Relaxed structures from a DFT study of Zn on Al's site at the P core of the 30° Shockley partial in AlP (F-43m)

They can include metastable forms and reference structures, such as a clean host or a free molecule. Learned potentials proposed many of the starting structures, and made any amorphous part.

The defect in the dipole's cell (Al287P288Zn, net moment 1 μB), relaxed in r2SCAN:
576
Lattice="20.7067 -18.9869 0.9243 19.6401 18.9869 -0.847 0 0 15.4947" pbc="T T T"
P 12.066 9.079 -0.363
Al 27.741 9.875 -0.305
P 16.601 5.923 -0.199
P 23.32 5.914 -0.169
Al 18.841 6.704 -0.167
Al 25.547 6.705 -0.222
P 18.816 9.073 -0.183
P 25.52 9.07 -0.228
Al 14.318 9.862 -0.249
Al 21.054 9.86 -0.177
P 14.345 12.241 -0.229
Al 16.597 13.026 -0.154
Al 23.288 13.021 -0.174
P 21.159 2.753 -0.087
Al 23.384 3.547 -0.11
Al 16.664 3.555 -0.132
P 21.056 12.228 -0.145
P 16.661 15.4 -0.071
P 23.31 15.384 -0.102
Al 14.697 0.403 0.033
Al 21.278 0.385 0.032
Al 18.916 16.206 -0.047
P 12.544 -0.443 0.116
Al 25.946 -2.765 0.223
Al 12.547 -2.815 0.267
P 28.295 -6.708 0.372
Al 10.359 -6.078 0.442
P 10.395 -3.761 0.446
P 30.56 -3.476 0.367
Al 30.54 -5.878 0.46
P 8.101 -6.761 0.571
Al 5.883 -2.772 0.677
Al 32.832 -2.739 0.783
P 5.943 -0.424 0.818
Al 3.807 0.409 0.915
P 39.802 -0.406 1.019
Al 37.588 0.397 1.075
P 33.015 -0.373 1.155
P 4.1 2.773 1.163
Al 6.39 3.528 1.265
P 6.42 5.917 1.326
Al 33.33 3.628 1.41
P 33.355 5.984 1.451
Al 8.678 6.678 1.504
P 9.248 -0.584 1.594
P 11.028 2.71 1.614
P 31.099 2.925 1.584
P 13.216 5.917 1.649
Al 28.882 6.764 1.598
P 28.871 9.119 1.614
Al 10.941 9.892 1.553
Al 13.258 3.542 1.722
P 26.673 5.929 1.708
Al 15.461 6.704 1.725
P 15.449 9.079 1.7
Al 24.404 9.862 1.717
P 24.4 12.227 1.746
P 17.797 2.76 1.827
P 24.509 2.757 1.831
Al 20.03 3.546 1.839
Al 26.723 3.56 1.767
P 19.966 5.915 1.777
Al 22.199 6.703 1.768
P 22.172 9.071 1.756
Al 17.694 9.864 1.752
P 17.711 12.237 1.784
Al 19.953 13.03 1.801
P 29.028 -0.416 1.895
Al 24.642 0.389 1.945
P 20.006 15.402 1.883
Al 22.248 16.21 1.862
P 15.723 -0.398 2.028
P 22.423 -0.408 1.973
Al 11.34 0.366 1.963
Al 17.941 0.394 1.984
P 18.094 -16.216 2.12
Al 20.335 -15.419 2.087
P 20.328 -3.561 2.104
Al 15.847 -2.766 2.131
Al 22.561 -2.775 2.109
Al 31.091 0.647 2.094
P 20.395 -13.045 2.164
Al 22.641 -12.26 2.176
Al 15.946 -12.232 2.221
P 15.944 -9.866 2.246
P 22.658 -9.884 2.202
Al 18.178 -9.084 2.203
Al 24.903 -9.1 2.246
P 18.153 -6.714 2.186
P 24.894 -6.723 2.218
Al 20.387 -5.93 2.171
P 13.631 -3.569 2.227
P 27.098 -3.558 2.196
Al 29.341 -2.75 2.241
Al 13.673 -5.938 2.265
Al 27.138 -5.933 2.286
Al 9.22 -2.864 2.284
P 29.409 -9.913 2.382
Al 11.469 -9.104 2.374
P 11.454 -6.746 2.405
P 31.669 -6.7 2.426
Al 6.984 -5.958 2.517
Al 33.929 -5.944 2.623
P 6.997 -3.604 2.569
Zn 7.247 0.408 2.632
P 33.984 -3.567 2.704
Al 36.258 -2.787 2.798
P 2.753 -0.404 2.867
Al 0.548 0.4 2.917
P 36.468 -0.417 2.993
Al 34.265 0.378 3.076
P 7.554 2.724 3.171
P 34.402 2.763 3.309
Al 32.243 6.753 3.408
Al 9.795 3.464 3.476
Al 30.016 3.693 3.546
P 9.827 5.865 3.465
P 29.995 6.034 3.53
P 12.069 9.084 3.512
Al 12.063 6.693 3.563
Al 25.552 6.716 3.649
P 25.527 9.082 3.644
Al 14.318 9.868 3.626
Al 27.752 9.889 3.564
P 14.34 12.248 3.648
P 14.404 2.754 3.697
P 27.847 2.765 3.696
Al 16.65 3.542 3.745
P 16.594 5.914 3.676
P 23.326 5.918 3.703
Al 18.836 6.701 3.708
P 18.817 9.073 3.691
Al 21.056 9.865 3.696
P 21.069 12.236 3.728
Al 16.592 13.028 3.723
Al 23.304 13.036 3.697
Al 27.943 0.384 3.846
P 21.163 2.756 3.784
Al 23.385 3.55 3.761
P 16.647 15.401 3.812
P 23.362 15.406 3.771
Al 18.899 16.204 3.83
P 19.089 -0.404 3.914
P 25.736 -0.411 3.913
Al 14.528 0.393 3.929
Al 21.304 0.389 3.899
P 21.437 -16.212 4.017
Al 23.695 -15.426 4.029
Al 19.202 -2.772 4.033
P 12.274 -0.407 4.039
Al 16.989 -15.418 4.071
P 17.044 -13.043 4.143
P 23.756 -13.047 4.115
Al 19.281 -12.252 4.108
P 19.292 -9.878 4.137
Al 21.532 -9.093 4.135
P 21.513 -6.72 4.116
Al 17.033 -5.931 4.125
Al 23.755 -5.938 4.141
P 16.979 -3.563 4.062
P 23.699 -3.567 4.067
Al 12.483 -2.77 4.147
Al 25.937 -2.773 4.102
Al 26.01 -12.264 4.178
P 26.035 -9.881 4.195
Al 14.829 -9.087 4.194
P 14.807 -6.723 4.185
P 28.297 -6.703 4.245
P 30.571 -3.471 4.237
P 12.604 -9.882 4.28
Al 28.286 -9.095 4.296
Al 10.303 -5.907 4.323
Al 30.544 -5.877 4.333
P 10.25 -3.506 4.328
P 8.095 -6.736 4.44
Al 5.96 -2.755 4.555
Al 32.861 -2.766 4.642
P 6.214 -0.406 4.649
Al 3.986 0.383 4.773
Al 31.1 0.648 4.839
P 39.749 -0.407 4.904
P 33.168 -0.423 5.026
Al 37.542 0.399 4.967
P 4.128 2.763 5.028
Al 6.402 3.543 5.069
P 6.428 5.925 5.197
Al 33.348 3.628 5.27
P 33.361 5.984 5.327
Al 8.684 6.683 5.365
Al 10.942 9.895 5.425
P 10.981 2.687 5.505
P 31.13 2.906 5.452
P 13.203 5.899 5.526
Al 28.878 6.771 5.483
P 28.869 9.124 5.489
Al 13.236 3.518 5.605
Al 26.716 3.564 5.621
P 19.967 5.914 5.65
P 26.669 5.932 5.58
Al 15.452 6.694 5.598
Al 22.2 6.702 5.64
P 15.446 9.071 5.571
P 22.171 9.069 5.629
Al 17.692 9.859 5.624
Al 24.402 9.856 5.591
P 24.394 12.22 5.624
P 17.801 2.759 5.696
P 24.503 2.757 5.703
Al 20.033 3.546 5.71
P 17.712 12.233 5.655
Al 19.954 13.028 5.67
P 20.009 15.401 5.747
Al 22.249 16.214 5.717
P 15.737 -0.405 5.836
P 29.17 -0.364 5.774
Al 17.951 0.393 5.824
Al 24.621 0.39 5.835
P 22.408 -0.41 5.858
P 18.082 -16.214 5.996
Al 20.325 -15.417 5.96
P 20.391 -13.042 6.038
Al 22.636 -12.252 6.048
Al 20.386 -5.932 6.048
P 20.326 -3.562 5.984
Al 15.848 -2.772 5.986
Al 22.558 -2.777 5.987
Al 15.95 -12.23 6.095
P 15.945 -9.865 6.125
P 22.658 -9.877 6.075
Al 18.178 -9.083 6.079
Al 24.905 -9.093 6.121
P 18.152 -6.714 6.066
P 24.9 -6.715 6.092
Al 13.678 -5.946 6.121
P 13.634 -3.579 6.056
P 27.118 -3.541 6.067
Al 29.363 -2.716 6.109
Al 11.223 0.376 6.057
Al 11.469 -9.107 6.214
P 11.456 -6.75 6.207
Al 27.147 -5.921 6.159
P 29.411 -9.91 6.254
P 31.667 -6.697 6.301
Al 6.98 -5.986 6.402
Al 9.192 -2.887 6.395
Al 33.926 -5.939 6.505
P 6.975 -3.632 6.479
P 33.972 -3.559 6.598
Al 36.244 -2.777 6.681
P 2.764 -0.396 6.673
Al 7.09 0.401 6.699
Al 0.555 0.403 6.751
P 36.416 -0.403 6.897
Al 34.206 0.428 7.005
P 7.499 2.744 7.048
P 9.194 -0.58 7.081
P 34.397 2.792 7.194
P 9.809 5.866 7.34
Al 32.236 6.762 7.279
Al 9.791 3.47 7.367
Al 30.003 3.637 7.398
P 30.002 5.995 7.395
Al 12.056 6.689 7.436
P 12.066 9.079 7.384
Al 27.743 9.873 7.441
P 16.6 5.922 7.549
Al 25.547 6.705 7.525
P 25.52 9.07 7.519
Al 14.318 9.862 7.498
P 14.345 12.241 7.519
P 14.429 2.757 7.566
P 27.824 2.784 7.562
Al 23.384 3.546 7.637
Al 16.664 3.554 7.615
P 23.32 5.914 7.579
Al 18.84 6.704 7.58
P 18.816 9.074 7.565
Al 21.054 9.861 7.57
P 21.057 12.231 7.602
Al 16.597 13.026 7.593
Al 23.29 13.021 7.572
P 23.31 15.39 7.645
Al 27.989 0.426 7.67
P 21.159 2.753 7.66
P 16.66 15.401 7.677
Al 18.914 16.206 7.7
P 19.053 -0.402 7.792
P 25.777 -0.399 7.767
Al 14.688 0.401 7.782
Al 21.278 0.385 7.779
P 21.441 -16.211 7.883
Al 23.698 -15.421 7.884
P 16.961 -3.557 7.938
P 23.708 -3.561 7.939
Al 19.189 -2.77 7.907
P 12.527 -0.444 7.865
Al 16.991 -15.413 7.951
P 17.046 -13.04 8.019
P 23.756 -13.045 7.981
Al 19.282 -12.25 7.984
Al 26.009 -12.266 8.048
P 19.296 -9.877 8.011
Al 21.535 -9.092 8.01
P 21.518 -6.719 7.99
Al 17.022 -5.927 8
Al 23.759 -5.934 8.014
Al 12.553 -2.818 8.014
Al 25.947 -2.765 7.97
P 26.035 -9.884 8.069
Al 14.819 -9.083 8.069
P 14.792 -6.715 8.061
P 28.295 -6.706 8.12
P 30.56 -3.476 8.114
P 12.584 -9.86 8.153
Al 28.285 -9.098 8.169
Al 10.36 -6.075 8.19
Al 30.54 -5.878 8.208
P 10.395 -3.752 8.191
P 8.103 -6.763 8.316
Al 5.887 -2.792 8.426
Al 32.832 -2.739 8.531
P 5.933 -0.413 8.575
Al 3.775 0.422 8.669
P 39.799 -0.405 8.768
Al 37.585 0.397 8.823
P 33.014 -0.372 8.901
P 4.088 2.78 8.909
Al 6.368 3.544 8.974
P 6.419 5.921 9.077
Al 33.33 3.627 9.157
P 33.355 5.983 9.197
Al 8.68 6.679 9.248
P 31.098 2.925 9.331
Al 28.882 6.763 9.345
Al 10.941 9.89 9.3
P 9.25 -0.594 9.357
P 11.027 2.712 9.356
P 13.214 5.916 9.396
P 15.448 9.078 9.447
P 28.872 9.117 9.361
Al 13.265 3.542 9.469
Al 26.723 3.56 9.514
P 19.966 5.915 9.525
P 26.673 5.928 9.455
Al 15.461 6.703 9.472
Al 22.199 6.703 9.515
P 22.172 9.071 9.503
Al 17.693 9.863 9.499
Al 24.404 9.859 9.464
P 17.71 12.236 9.532
P 24.398 12.225 9.493
Al 19.952 13.028 9.549
P 29.027 -0.416 9.643
P 17.797 2.759 9.573
P 24.509 2.757 9.578
Al 20.03 3.546 9.586
P 20.003 15.401 9.63
Al 22.244 16.206 9.61
P 22.424 -0.408 9.719
Al 11.355 0.381 9.724
Al 17.942 0.394 9.729
Al 24.642 0.389 9.692
Al 20.332 -15.418 9.833
P 15.722 -0.399 9.772
Al 31.09 0.647 9.842
P 18.093 -16.215 9.868
P 20.393 -13.044 9.912
Al 22.638 -12.258 9.923
Al 18.178 -9.084 9.95
P 18.153 -6.715 9.933
Al 20.387 -5.931 9.918
P 20.328 -3.561 9.851
P 27.098 -3.558 9.944
Al 15.85 -2.768 9.877
Al 22.561 -2.775 9.856
Al 15.946 -12.232 9.967
P 15.944 -9.867 9.993
P 22.657 -9.883 9.95
Al 24.902 -9.098 9.995
P 24.893 -6.721 9.966
Al 13.676 -5.942 10.012
Al 27.138 -5.933 10.034
P 13.634 -3.572 9.972
Al 9.225 -2.899 10.046
Al 29.34 -2.75 9.989
P 29.408 -9.914 10.13
Al 11.47 -9.106 10.12
P 11.457 -6.748 10.15
P 31.668 -6.701 10.174
Al 6.985 -5.978 10.264
P 6.999 -3.617 10.315
Al 33.929 -5.945 10.371
Al 7.24 0.392 10.379
P 33.983 -3.567 10.452
Al 36.256 -2.787 10.545
P 2.745 -0.406 10.618
P 36.464 -0.417 10.74
Al 0.536 0.402 10.668
Al 34.262 0.378 10.823
P 7.543 2.716 10.9
P 34.4 2.763 11.057
Al 9.824 3.454 11.233
P 9.818 5.853 11.213
Al 32.243 6.752 11.155
Al 30.016 3.692 11.293
P 29.995 6.033 11.278
Al 12.061 6.686 11.312
P 12.065 9.077 11.259
Al 27.753 9.884 11.312
P 14.406 2.752 11.445
P 27.847 2.765 11.444
P 16.594 5.913 11.423
Al 25.552 6.715 11.396
P 18.817 9.073 11.438
P 25.527 9.081 11.391
Al 14.316 9.864 11.374
Al 21.056 9.864 11.444
P 14.338 12.245 11.396
Al 23.305 13.032 11.447
P 21.164 2.756 11.531
Al 16.653 3.542 11.493
Al 23.386 3.549 11.508
P 23.326 5.918 11.451
Al 18.836 6.701 11.455
P 21.068 12.237 11.475
Al 16.59 13.026 11.47
P 23.36 15.407 11.518
Al 21.305 0.389 11.646
Al 27.943 0.384 11.593
P 16.644 15.4 11.559
Al 18.896 16.202 11.578
P 19.09 -0.405 11.659
P 25.736 -0.41 11.66
Al 14.536 0.391 11.677
P 21.433 -16.211 11.766
Al 16.987 -15.417 11.819
Al 23.687 -15.42 11.779
P 16.98 -3.564 11.81
P 23.699 -3.566 11.815
Al 19.203 -2.772 11.78
P 12.281 -0.411 11.788
P 17.042 -13.042 11.891
P 23.752 -13.045 11.863
Al 19.279 -12.251 11.856
Al 26.005 -12.264 11.93
P 19.291 -9.877 11.885
P 26.034 -9.882 11.943
Al 14.83 -9.089 11.942
Al 21.531 -9.093 11.883
P 14.808 -6.725 11.933
P 21.513 -6.72 11.864
Al 17.034 -5.932 11.872
Al 23.754 -5.937 11.889
Al 12.49 -2.776 11.894
Al 25.937 -2.773 11.85
P 12.604 -9.883 12.026
Al 28.285 -9.097 12.045
P 28.297 -6.705 11.993
P 30.571 -3.472 11.985
Al 10.308 -5.918 12.072
Al 30.543 -5.878 12.08
P 10.259 -3.517 12.081
P 8.097 -6.741 12.189
Al 5.964 -2.789 12.3
Al 32.861 -2.766 12.39
P 6.23 -0.417 12.392
Al 3.966 0.387 12.521
Al 31.1 0.648 12.585
P 39.742 -0.408 12.652
Al 37.536 0.4 12.714
P 33.167 -0.423 12.774
P 4.122 2.76 12.776
Al 6.391 3.53 12.846
P 6.429 5.912 12.939
Al 33.347 3.629 13.018
P 33.361 5.985 13.075
Al 8.685 6.677 13.119
P 31.13 2.906 13.2
Al 28.878 6.77 13.231
P 28.869 9.123 13.238
Al 10.941 9.892 13.174
P 10.985 2.681 13.258
P 13.202 5.897 13.274
P 26.669 5.931 13.327
Al 15.452 6.693 13.346
P 15.445 9.07 13.319
Al 24.402 9.856 13.338
P 17.802 2.759 13.444
Al 13.241 3.517 13.354
Al 26.716 3.563 13.369
P 19.968 5.914 13.397
Al 22.2 6.701 13.387
P 22.171 9.069 13.376
Al 17.691 9.858 13.372
P 17.711 12.232 13.402
P 24.394 12.219 13.372
Al 19.953 13.027 13.419
P 29.17 -0.364 13.521
P 24.503 2.757 13.451
Al 20.034 3.546 13.458
P 20.008 15.4 13.493
Al 22.249 16.212 13.471
P 15.745 -0.406 13.582
P 22.408 -0.41 13.606
Al 17.956 0.393 13.57
Al 24.621 0.39 13.582
P 18.081 -16.214 13.744
Al 20.323 -15.416 13.711
P 20.325 -3.561 13.732
Al 15.85 -2.773 13.734
Al 22.557 -2.776 13.734
P 20.389 -13.042 13.786
Al 22.634 -12.252 13.799
Al 15.949 -12.23 13.843
P 22.657 -9.877 13.823
Al 18.178 -9.083 13.827
P 18.151 -6.714 13.814
P 24.9 -6.715 13.839
Al 20.386 -5.931 13.796
P 13.636 -3.58 13.806
P 27.118 -3.541 13.815
Al 11.231 0.365 13.809
P 15.945 -9.864 13.873
Al 24.904 -9.093 13.87
Al 13.679 -5.947 13.869
Al 27.146 -5.922 13.907
Al 29.363 -2.716 13.857
P 29.41 -9.915 14.002
Al 11.47 -9.111 13.962
P 11.459 -6.756 13.955
P 31.666 -6.7 14.049
Al 6.981 -5.987 14.15
Al 9.199 -2.89 14.147
P 6.979 -3.635 14.228
Al 33.925 -5.94 14.253
P 33.972 -3.56 14.345
Al 36.244 -2.778 14.429
P 2.762 -0.399 14.418
Al 0.555 0.402 14.494
Al 7.115 0.397 14.484
P 36.415 -0.404 14.646
P 9.219 -0.591 14.822
Al 34.205 0.428 14.753
P 7.504 2.742 14.802
P 34.396 2.792 14.941
Al 32.236 6.762 15.028
Al 9.796 3.466 15.126
Al 30.003 3.637 15.146
P 9.81 5.863 15.09
P 30.002 5.995 15.144
Al 12.056 6.688 15.187
P 14.431 2.758 15.315
P 27.824 2.784 15.31
Al 27.989 0.426 15.417
P 19.053 -0.401 15.541
P 25.777 -0.399 15.515
P 21.442 -16.212 15.63
Al 23.701 -15.425 15.647
Al 16.99 -15.413 15.7
P 23.757 -13.048 15.727
Al 19.282 -12.25 15.733
P 21.518 -6.718 15.737
Al 17.022 -5.926 15.748
P 16.961 -3.556 15.687
P 23.708 -3.561 15.686
Al 19.188 -2.769 15.655
P 17.045 -13.039 15.767
Al 26.012 -12.273 15.799
P 19.295 -9.877 15.759
P 26.035 -9.888 15.813
Al 14.818 -9.082 15.817
Al 21.534 -9.092 15.759
P 14.791 -6.714 15.811
Al 23.759 -5.934 15.762
P 12.584 -9.86 15.902
Al 28.285 -9.1 15.917
